Computed values

Q: What does GGA-PBEsol give for a neutral Pd-site vacancy (V_Pd) (13-fold site) in La₂Rh₂Pd₄B in P4/mmm, #123 (simulation box of 36 atoms)?
A: The D(E) averaged from about 0.4 eV below to about 0.4 eV above E_F is 0.210 states/eV per atom.

Task: estimate the PET-OMat-S (machine-learned potential) result for the (010) surface plane of MgY₂Te₄ in C2/m, #12 (film 4.3 angstroms in thickness).
Answer: E_surf 0.28 J/m²

Q: What does r²SCAN+D3(BJ) give for Pt3TaTeSe7 in Pm?
A: The a-axis lattice constant is 5.865 Å, the lattice constant b is 3.688 Å, the c is 12.59 Å, the volumetric mass density is 8.825 g/cc, the ⟨d_NN⟩ is 2.521 Å and the angle between the a and c axes of the conventional cell is 91.12 deg.

Task: estimate the HSE result for In substituting for Si in Ba3Ga2Si2 in C2/m (1 in 10) (remark: doubtful: it includes the strain energy of another functional's geometry).
Answer: substitution energy E_sub 0.21 eV

Q: What does HISS give for Y₂RhAl₄Ge₂ in I4/mmm, #139?
A: The D(E) averaged from about 0.2 eV below to about 0.2 eV above E_F is 0.190 states/eV per atom.

Task: estimate the vdW-DF2 result for a Ba-on-Rb substitution (Ba_Rb) in RbKCuAs in P2₁/m, #11 (1 in every 8 substituted).
Answer: calculated maximum gap around the Fermi energy 1.012 eV and calculated energy of the lowest unoccupied state relative to the highest occupied state 0.000 eV

Task: estimate the PET-OMat-S (machine-learned potential) result for the (101) surface of WPt3Cu2 in P4/mmm (5.4 Å film).
Answer: E_surf 1.79 J/m²

Task: estimate the r²SCAN result for Ta5Nb in R-3m.
Answer: volumetric mass density 14.88 g/cc, ⟨d_NN⟩ 2.829 Å, a-axis lattice constant 5.448 Å, c 12.99 Å, average distance between Nb and its 6 nearest neighbours 2.676 Å and average distance between Ta and its 6 nearest neighbours 2.886 Å

Q: What does SCAN+rVV10 give for the (010) surface of Mg2HgS3 in Fdd2 (12.1 Å film)?
A: The electron affinity χ is 4.12 eV.

Task: estimate the HISS result for the (311) surface of L12 PdCu3 in Pm-3m (6.6 Å film).
Answer: work function φ 4.57 eV

Task: estimate the HSE result for the (11-20) surface of V4C3 in R-3m (7.2 Å film).
Answer: D(E) averaged from about 0.2 eV below to about 0.2 eV above E_F 0.405 states/eV per atom

Task: estimate the r²SCAN result for a Hg-on-Al substitution (Hg_Al) (next to 6 Al, 1 Co, 1 Cu and 3 Rh) in RhCoCu₂Al₆ in P3m1, #156 (1 in every 18 substituted).
Answer: substitution energy E_sub 1.94 eV

Task: estimate the r²SCANh result for SrCaNI in P63mc.
Answer: calculated maximum gap around the Fermi energy 3.196 eV and calculated energy of the lowest unoccupied state relative to the highest occupied state 3.196 eV

Q: What does PET-OMat-S (machine-learned potential) give for Sr₂Ni₃ in Immm, #71?
A: The bulk modulus B is 51 GPa.

Task: estimate the mBEEF result for a Si-on-As substitution (Si_As) (site 2 of 2) in Ga₅N₂PAs₂ in R3m, #160 (1 in every 8 substituted).
Answer: calculated energy of the lowest unoccupied state relative to the highest occupied state 0.000 eV

Q: What does r²SCAN give for La5Pb3S in P63/mcm?
A: The a-axis lattice constant is 9.667 Å and the c is 7.153 Å.